compound	space group	functional	remark	total magnetic moment per atom [μB per atom]
CeYN2	R-3m	r²SCAN	the magnetic order is undecided	0.17
intermetallic Yb6Cu22Zn	R3m, #160	r²SCAN	-	0.00
kotoite (trimagnesium diborate)	-	r²SCAN	-	0.00
indium zirconium nitride In3Zr9N10	R-3m, #166	r²SCAN	-	0.00
scandium hafnium tungsten carbide ScHf3W2C6	P3m1, #156	r²SCAN	-	0.00
GaTiO3	C2/m	r²SCAN	-	0.00
CaMn3O6	P21/c	r2SCAN+U	-	0.00
WTeO6	P-3m1, #164	r2SCAN+U	-	0.00
NaPtGa2	P-3m1	r2SCAN+rVV10	-	0.00
indium vanadium iodide InVI3	Cmcm, #63	r2SCAN+rVV10	the magnetic order is undecided	0.60
CuMoO4	C2/m	r2SCAN+U+rVV10	-	0.00
BiPd2RhTe2	Pnma	GGA-PBEsol	-	0.00
PbGa8O12F4	C2/m	rev-vdW-DF2	-	0.00
RhIr2Pt4	R-3m	r²SCAN	-	0.00
CsCuUTeSe2	Cmcm	r2SCAN+rVV10	-	0.00
rubidium aluminate	I-42d, #122	r²SCAN	-	0.00
NiZr19Br19	R-3	r2SCAN+rVV10	-	0.00
cesium gallium hydride CsGaH3	C2/m, #12	r²SCAN	-	0.00
intermetallic ScTiAl4	F-43m, #216	r²SCAN	-	0.15
Ta2CuGeSi2As	P4/nmm, #129	r²SCAN	-	0.00
lutetium scandium hafnium nitride Lu7ScHf6N14	R-3, #148	r²SCAN	-	0.00
monoclinic Pt3Si	-	GGA-PBEsol	-	0.00
Li14Cu12Te13	R3	r2SCAN+rVV10	-	0.00
Cd4TeSeS2	I-42m, #121	r2SCAN+rVV10	-	0.00
yttrium copper telluride YCuTe2	R3m, #160	HSE06+D3	-	0.00
magnesium molybdenum oxide Mg2Mo3O8	P63mc, #186	r2SCAN+U+rVV10	-	0.00
intermetallic MgNiIn	F-43m, #216	r²SCAN	-	0.00
barium yttrium iron oxide Ba2YFeO5	P21/c, #14	r2SCAN+U	-	0.00
CaGe2S5	Cmce, #64	r²SCAN	-	0.00
Ta4OsAu2	I4/mmm	r²SCAN	-	0.00
YSc5ZrC4Sb2HF	R3m, #160	r²SCAN	-	0.00
Cd4B6O13	I-43m, #217	HSE	-	0.00